DFT results

Calculations on triclinic C7H5NO4 (P-1) with r2SCAN+rVV10 yield a number of 2p electrons per carbon atom in filled states of 2.7, an occupied C 2p band centre relative to the VBM of -4.38 eV, a number of 1s electrons per hydrogen atom in filled states of 0.6, an occupied H 1s band centre relative to the VBM of -5.49 eV, a number of 2p electrons per oxygen atom in filled states of 4.5 and an occupied O 2p band centre relative to the VBM of -3.48 eV.